Computed values

According to r2SCAN+rVV10, a gain peak (mostly the O-H stretch of weakly hydrogen-bonded OH bonded to Si; the highest in wavenumber of 4 such) in the infrared difference spectrum (after less before, reacting groups only, field normal to the surface, 20 cm-1 line width) of the step O-H* + MoOCl4 → O-MoOCl3* + HCl on α-cristobalite SiO2(101) with 4.9 single silanols per nm² (1.6 nm² cell) (remark: not checked against measurements; the product may have lower forms) has an infrared intensity gained (per cell, as that of one line of the same height) of 82 km/mol.

According to r2SCAN+rVV10, a gain peak (mostly the symmetric B-H stretch of BH2 bonded to two Ge) in the infrared difference spectrum (after less before, reacting groups only, field normal to the surface, 20 cm-1 line width) of the step B2H6(g) → BH3* + BH3(g) (at the two atoms of one dimer (bare Ge and bare Ge)) on otherwise H-covered Si(001)-2×1, with its top layer of Ge (2.4 nm² supercell) (remark: not checked against measurements; this method's intensities are noisy on Si and Ge, and weak ones by twofold or more; the product may have lower forms) has an infrared intensity gained (per cell, as that of one line of the same height) of 21 km/mol.

According to r2SCAN+rVV10, a gain peak (mostly the O-H stretch of hydrogen-bonded OH bonded to two Al and Hf; the lower in wavenumber of 2 such) in the infrared difference spectrum (after less before, reacting groups only, field normal to the surface, 20 cm-1 line width) of the step O-H* + HfI4 → O-HfI3* + HI on hydroxylated α-Al2O3(0001) surface with 15.3 bridging OH groups per nm² (1.4 nm² supercell) (remark: not checked against measurements; the product may have lower forms) has an infrared intensity gained (per cell, as that of one line of the same height) of 4.9 km/mol.

At the r2SCAN+rVV10 level, a gain peak (mostly the C-H stretch of CH3 bonded to N; the lower in wavenumber of 2 such) in the infrared difference spectrum (after less before, reacting groups only, field normal to the surface, 20 cm-1 line width) of the step SiMe3(NMe2) → SiMe3* + NMe2* on bare monoclinic HfO2(-111) (1.3 nm² cell) (remark: not checked against measurements; the product may have lower forms) shows an infrared intensity gained (per cell, as that of one line of the same height) of 9.6 km/mol.

At the r2SCAN+rVV10 level, a gain peak (mostly the O-C stretch of CH3 bonded to O) in the infrared difference spectrum (after less before, reacting groups only, field normal to the surface, 20 cm-1 line width) of the step N-H* + Hf(OMe)4 → N-Hf(OMe)3* + MeOH on β-phase Si3N4 (0001) surface with areal densities of 6.0 NH2/nm² and 6.0 NH/nm² (1.5 nm² supercell) (remark: not checked against measurements; the product may have lower forms) shows an infrared intensity gained (per cell, as that of one line of the same height) of 160 km/mol.

At the r2SCAN+rVV10 level, a gain peak (mostly the antisymmetric N-C stretch of CH3 bonded to N) in the infrared difference spectrum (after less before, reacting groups only, field normal to the surface, 20 cm-1 line width) of the step Ge-H* + Hf(NMe2)4 → Ge-Hf(NMe2)3* + HNMe2 on Ge(100)-(2×1)-H phase with all dimers doubly occupied as H–Ge–Ge–H (1.3 nm² supercell) (remark: not checked against measurements; this method's intensities are noisy on Si and Ge, and weak ones by twofold or more; the product may have lower forms) shows an infrared intensity gained (per cell, as that of one line of the same height) of 16 km/mol.